{"compound": "Al1 Fe1 H6 Na1 (0001) surface", "space_group": "P312", "system": "spin polarization neglected", "method": "DFT-r2SCAN", "surface energy [J/m2]": 0.47}
{"compound": "Dy1 Fe10 Mo2 (001) surface", "space_group": "Immm", "method": "DFT-r2SCAN", "surface energy [J/m2]": 2.45}
{"compound": "Mn3 Ti1 V1 Zr1 (10-13) surface", "space_group": "P6_3mc", "system": "spin polarization neglected", "method": "DFT-PBEsol", "surface energy [J/m2]": 2.90}
{"compound": "Au4O5Te", "space_group": "I-4m2", "system": "(211) surface", "method": "DFT-r2SCAN", "surface energy [J/m2]": 0.39}
{"compound": "Co3 In4 Rh1 (110) surface", "space_group": "Im-3m", "method": "DFT-r2SCAN", "surface energy [J/m2]": 1.14}
{"compound": "AgMn2AlTe4", "space_group": "C2", "system": "(10-2) surface", "method": "r2SCAN+rVV10", "surface energy [J/m2]": 0.58}
{"compound": "Cr8 La1 Si8 Th3 (100) surface", "space_group": "P4/mmm", "method": "DFT-r2SCAN", "surface energy [J/m2]": 1.86}
{"compound": "BaHfSe3", "space_group": "Pnma", "system": "(111) surface", "method": "r2SCAN+rVV10", "surface energy [J/m2]": 0.68}
{"compound": "B2 Fe1 Mn3 (010) surface", "space_group": "Fmm2", "method": "DFT-r2SCAN", "surface energy [J/m2]": 2.45}
{"compound": "As1 Be6 P3 (0001) surface", "space_group": "P-3m1", "method": "DFT-r2SCAN", "remark": "may be polar", "surface energy [J/m2]": 0.44}
{"compound": "WIr", "space_group": "Pnma", "system": "(102) surface", "method": "DFT-r2SCAN", "surface energy [J/m2]": 2.97}
{"compound": "CsK4BaMg8Ga8(NO)F48·2H2O", "space_group": "P1", "system": "(1-10) surface", "method": "DFT-r2SCAN", "surface energy [J/m2]": 0.53}
{"compound": "NbCr4C3", "space_group": "R-3m", "system": "(10-14) surface", "method": "DFT-r2SCAN", "surface energy [J/m2]": 2.23}
{"compound": "Cu5In3", "space_group": "Pmm2", "system": "(001) surface", "method": "DFT-r2SCAN", "surface energy [J/m2]": 0.82}
{"compound": "As1 K1 Tc1 (001) surface", "space_group": "P4/nmm", "method": "r2SCAN+rVV10", "surface energy [J/m2]": 0.10}
{"compound": "S1 Sb2 Te2 (11-26) surface", "space_group": "R-3m", "method": "r2SCAN+rVV10", "remark": "perhaps lowered by a distortion", "surface energy [J/m2]": 0.39}